baddeleyite-type hafnium dioxide, complex of Lu on the Hf site and W on the Hf site, charge -1, spin 1, about C1 symmetry, nucleus: Lu with 7 O at 2.15 to 2.35 Å, part of the defect, 3.3 Å from the atom with the most spin / DFT-HSE06 / net spin within the atom's Voronoi cell: 0.001 electrons / site-projected net spin of s character (PAW sphere): 0.001 electrons / f component of the site's PAW-sphere spin magnetisation: 0.001 electrons
wurtzite aluminium nitride, complex of B on the Al site and Y on the Al site, charge -1, spin 1/2, about Cs symmetry, nucleus: Y with 5 N at 2.16 to 2.62 Å, part of the defect, 3.17 Å from the atom with the most spin / DD-PBE0 on HSE06 geometries / net spin within the atom's Voronoi cell: 0.024 electrons
alpha-aluminium oxide, complex of Ge on the Al site and La on the Al site, charge +2, spin 1/2, about C1 symmetry, nucleus: La with 11 O at 2.13 to 3.04 Å, part of the defect, 4.13 Å from the atom with the most spin / DFT-HSE06 / net spin within the atom's Voronoi cell: 0.028 electrons / site-projected net spin of s character (PAW sphere): 0.002 electrons / N$_p$↑ − N$_p$↓ in the atom's PAW sphere: 0.018 electrons / d contribution to the site's PAW-sphere spin magnetisation: 0.009 electrons / f component of the site's PAW-sphere spin magnetisation: 0.002 electrons
4H-carborundum, complex of Cl on the C site and P on the Si site, 4H polytype, charge -1, spin 1/2, on the hexagonal site of C and the quasi-cubic site of Si, about C1 symmetry, nucleus: C with 4 Si at 1.88 to 1.90 Å, 4.42 Å from the atom with the most spin / r²SCAN on HSE06 geometries / net spin within the atom's Voronoi cell: 0.016 electrons
diamond cubic Si (Fd-3m), Pt on Si's site next to Te on Si's site, charge +1, spin 1/2, about Cs symmetry, nucleus: Pt with 3 Si at 2.32 to 2.33 Å and 1 Te at 2.59 Å, part of the defect and with the most spin / r²SCAN on HSE06 geometries / net spin within the atom's Voronoi cell: 0.211 electrons
zircon-type hafnium orthosilicate, complex of Al on the Si site and F on the O site, charge +1, spin 1/2, about C1 symmetry, nucleus: F with 1 Al at 1.73 Å and 2 Hf at 2.19 to 2.48 Å, part of the defect, 2.78 Å from the atom with the most spin / PBEsol on HSE06 geometries / net spin within the atom's Voronoi cell: 0.002 electrons
diamond-cubic Ge (Fd-3m), interstitial Co, at the measured lattice, charge +1, spin 1, about Td symmetry, nucleus: Ge with 4 Ge at 2.45 to 2.49 Å and 1 Co at 2.85 Å, 2.85 Å from the atom with the most spin, mean of 6 alike / r²SCAN on HSE06 geometries / net spin within the atom's Voronoi cell: -0.009 electrons
baddeleyite (zirconium oxide), complex of F on the O site and Y on the Zr site, charge +1, spin 1/2, on the O site with 3 Zr at a mean 2.09 Å, about C1 symmetry, nucleus: Y with 6 O at 2.17 to 2.40 Å and 1 F at 2.23 Å, part of the defect, 2.4 Å from the atom with the most spin / DFT-HSE06 / net spin within the atom's Voronoi cell: -0.001 electrons / site-projected net spin of s character (PAW sphere): -0.001 electrons / d contribution to the site's PAW-sphere spin magnetisation: -0.002 electrons / f component of the site's PAW-sphere spin magnetisation: 0.001 electrons